{"formula": "La₅NS₄", "sg": "R-3m", "xc": "r²SCAN", "electrons per atom (filled shells, S 3p)": 4.5, "band centre from the Fermi level (filled shells, S 3p) [eV]": -4.57}
{"formula": "MnHCO₃", "sg": "P2₁/c", "xc": "r²SCAN+U+rVV10", "electrons per atom (filled shells, O 2p)": 4.8, "band centre from the valence band top (filled shells, O 2p) [eV]": -4.81}
{"formula": "La₃Sb₂Se", "sg": "P-3m1", "xc": "r²SCAN+rVV10", "electrons per atom (filled shells, Sb 5p)": 3.7, "band centre from the Fermi level (filled shells, Sb 5p) [eV]": -2.24, "electrons per atom (filled shells, Se 4p)": 4.5, "band centre from the Fermi level (filled shells, Se 4p) [eV]": -4.26}
{"formula": "Cs₂UO₂F₄", "sg": "C2/m", "xc": "r²SCAN", "electrons per atom (filled shells, O 2p)": 4.5, "band centre from the valence band top (filled shells, O 2p) [eV]": -1.74, "electrons per atom (filled shells, F 2p)": 5.5, "band centre from the valence band top (filled shells, F 2p) [eV]": -2.38}
{"formula": "ordered IrIn₀.₅Ga₀.₅", "sg": "P4/mmm", "xc": "r²SCAN", "electrons per atom (filled shells, Ga 4s)": 1.0, "band centre from the Fermi level (filled shells, Ga 4s) [eV]": -8.15, "electrons per atom (filled shells, Ga 4p)": 2.2, "band centre from the Fermi level (filled shells, Ga 4p) [eV]": -4.92}
{"formula": "ScGaSi", "sg": "C2/m", "xc": "r²SCAN", "electrons per atom (filled shells, Sc 3d)": 2.0, "band centre from the Fermi level (filled shells, Sc 3d) [eV]": -2.20, "electrons per atom (filled shells, Ga 4s)": 1.1, "band centre from the Fermi level (filled shells, Ga 4s) [eV]": -7.45, "electrons per atom (filled shells, Ga 4p)": 2.3, "band centre from the Fermi level (filled shells, Ga 4p) [eV]": -4.28}
{"formula": "Co2Fe3Cr(PO4)6", "sg": "R3", "xc": "r²SCAN+U", "electrons per atom (filled shells, Co 3d)": 7.1, "band centre from the valence band top (filled shells, Co 3d) [eV]": -2.63, "electrons per atom (filled shells, Fe 3d)": 5.6, "band centre from the valence band top (filled shells, Fe 3d) [eV]": -5.68, "electrons per atom (filled shells, Cr 3d)": 3.9, "band centre from the valence band top (filled shells, Cr 3d) [eV]": -3.67}
{"formula": "Mn₂Ni₃Rh₃", "sg": "Pmmm", "xc": "r²SCAN", "electrons per atom (filled shells, Mn 3d)": 5.6, "band centre from the Fermi level (filled shells, Mn 3d) [eV]": -2.68, "electrons per atom (filled shells, Ni 3d)": 8.8, "band centre from the Fermi level (filled shells, Ni 3d) [eV]": -1.99, "electrons per atom (filled shells, Rh 4d)": 8.4, "band centre from the Fermi level (filled shells, Rh 4d) [eV]": -2.78}
{"formula": "Tl2Sn3Te4", "sg": "C2/m", "xc": "r²SCAN+rVV10", "electrons per atom (filled shells, Tl 6s)": 1.8, "band centre from the Fermi level (filled shells, Tl 6s) [eV]": -5.71, "electrons per atom (filled shells, Tl 6p)": 1.2, "electrons per atom (filled shells, Sn 5s)": 1.8, "band centre from the Fermi level (filled shells, Sn 5s) [eV]": -6.41, "electrons per atom (filled shells, Sn 5p)": 2.0}
{"formula": "PdPt₄Te₈", "sg": "R-3m", "xc": "r²SCAN+rVV10", "electrons per atom (filled shells, Te 5p)": 4.1, "band centre from the Fermi level (filled shells, Te 5p) [eV]": -3.66}
{"formula": "Sc₅Pb₃", "sg": "P6₃/mcm", "xc": "r²SCAN", "electrons per atom (filled shells, Sc 3d)": 1.8, "band centre from the Fermi level (filled shells, Sc 3d) [eV]": -1.46, "electrons per atom (filled shells, Pb 6s)": 1.5, "band centre from the Fermi level (filled shells, Pb 6s) [eV]": -9.19, "electrons per atom (filled shells, Pb 6p)": 3.4, "band centre from the Fermi level (filled shells, Pb 6p) [eV]": -2.46}
{"formula": "Cs₂SiO₂(OH)₂", "sg": "P-1", "xc": "r²SCAN", "electrons per atom (filled shells, O 2p)": 5.2, "band centre from the valence band top (filled shells, O 2p) [eV]": -2.27}
{"formula": "CaYRhPd", "sg": "P4mm", "xc": "r²SCAN", "electrons per atom (filled shells, Y 4d)": 2.0, "band centre from the Fermi level (filled shells, Y 4d) [eV]": -2.38, "electrons per atom (filled shells, Rh 4d)": 8.7, "band centre from the Fermi level (filled shells, Rh 4d) [eV]": -2.06, "electrons per atom (filled shells, Pd 4d)": 9.5, "band centre from the Fermi level (filled shells, Pd 4d) [eV]": -2.95}
{"formula": "Pb₂CuBr₅", "sg": "C2/c", "xc": "r²SCAN+rVV10", "electrons per atom (filled shells, Pb 6s)": 2.0, "band centre from the valence band top (filled shells, Pb 6s) [eV]": -7.89, "electrons per atom (filled shells, Pb 6p)": 1.4, "electrons per atom (filled shells, Cu 3d)": 9.8, "band centre from the valence band top (filled shells, Cu 3d) [eV]": -0.67, "electrons per atom (filled shells, Br 4p)": 5.4}
{"formula": "Ti₃SnC", "sg": "Cmcm", "xc": "r²SCAN", "electrons per atom (filled shells, Ti 3d)": 2.9, "band centre from the Fermi level (filled shells, Ti 3d) [eV]": -1.96, "electrons per atom (filled shells, Sn 5s)": 1.4, "band centre from the Fermi level (filled shells, Sn 5s) [eV]": -8.12, "electrons per atom (filled shells, Sn 5p)": 3.2, "band centre from the Fermi level (filled shells, Sn 5p) [eV]": -3.00}
{"formula": "Zr₃C₂P", "sg": "P6₃/mmc", "xc": "r²SCAN", "electrons per atom (filled shells, Zr 4d)": 2.8, "electrons per atom (filled shells, C 2p)": 3.3, "band centre from the Fermi level (filled shells, C 2p) [eV]": -2.92, "electrons per atom (filled shells, P 3p)": 3.8, "band centre from the Fermi level (filled shells, P 3p) [eV]": -3.05}
{"formula": "V3Mn2Ga2", "sg": "R-3m", "xc": "r²SCAN", "electrons per atom (filled shells, V 3d)": 4.0, "band centre from the Fermi level (filled shells, V 3d) [eV]": -1.64, "electrons per atom (filled shells, Mn 3d)": 5.8, "band centre from the Fermi level (filled shells, Mn 3d) [eV]": -2.58, "electrons per atom (filled shells, Ga 4s)": 1.2, "band centre from the Fermi level (filled shells, Ga 4s) [eV]": -7.52}
{"formula": "Tl₆PuBr₈", "sg": "P-31m", "xc": "r²SCAN+U", "electrons per atom (filled shells, Tl 6s)": 1.9, "band centre from the valence band top (filled shells, Tl 6s) [eV]": -6.52, "electrons per atom (filled shells, Tl 6p)": 0.8, "electrons per atom (filled shells, Pu 6d)": 1.5, "electrons per atom (filled shells, Pu 5f)": 5.9, "band centre from the valence band top (filled shells, Pu 5f) [eV]": -0.40}
{"formula": "Cs2SnAs2", "sg": "Ibam", "xc": "r²SCAN+rVV10", "electrons per atom (filled shells, Cs 5p)": 6.0, "band centre from the valence band top (filled shells, Cs 5p) [eV]": -9.31, "electrons per atom (filled shells, Sn 5s)": 1.3, "band centre from the valence band top (filled shells, Sn 5s) [eV]": -7.59, "electrons per atom (filled shells, Sn 5p)": 2.3, "electrons per atom (filled shells, As 4s)": 1.7}
{"formula": "Yb₂CdPb", "sg": "Fm-3m", "xc": "r²SCAN", "electrons per atom (filled shells, Yb 5d)": 1.8, "band centre from the Fermi level (filled shells, Yb 5d) [eV]": -3.05, "electrons per atom (filled shells, Yb 4f)": 13.8, "band centre from the Fermi level (filled shells, Yb 4f) [eV]": -0.46, "electrons per atom (filled shells, Cd 4d)": 9.9, "band centre from the Fermi level (filled shells, Cd 4d) [eV]": -9.42}
{"formula": "Rb2Sc3F11", "sg": "P21/m", "xc": "r²SCAN", "electrons per atom (filled shells, Rb 4p)": 6.0, "band centre from the valence band top (filled shells, Rb 4p) [eV]": -6.72, "electrons per atom (filled shells, Sc 3d)": 1.0, "band centre from the valence band top (filled shells, Sc 3d) [eV]": -2.42, "electrons per atom (filled shells, F 2p)": 5.6, "band centre from the valence band top (filled shells, F 2p) [eV]": -1.61}
{"formula": "Y₂TeSeS", "sg": "C2/m", "xc": "r²SCAN+rVV10", "electrons per atom (filled shells, Y 4d)": 1.8, "electrons per atom (filled shells, Te 5s)": 1.7, "band centre from the valence band top (filled shells, Te 5s) [eV]": -10.18, "electrons per atom (filled shells, Te 5p)": 4.7, "band centre from the valence band top (filled shells, Te 5p) [eV]": -1.65, "electrons per atom (filled shells, Se 4p)": 4.7}
{"formula": "K₂GaAs₂", "sg": "P2₁/c", "xc": "r²SCAN+rVV10", "electrons per atom (filled shells, K 3p)": 6.0, "band centre from the valence band top (filled shells, K 3p) [eV]": -14.47, "electrons per atom (filled shells, Ga 4s)": 1.1, "band centre from the valence band top (filled shells, Ga 4s) [eV]": -6.73, "electrons per atom (filled shells, Ga 4p)": 2.0, "electrons per atom (filled shells, As 4s)": 1.6}
{"formula": "CaV₄O₈", "sg": "C2/m", "xc": "r²SCAN+U", "electrons per atom (filled shells, V 3d)": 3.0, "band centre from the valence band top (filled shells, V 3d) [eV]": -3.49, "electrons per atom (filled shells, O 2p)": 5.0, "band centre from the valence band top (filled shells, O 2p) [eV]": -4.52}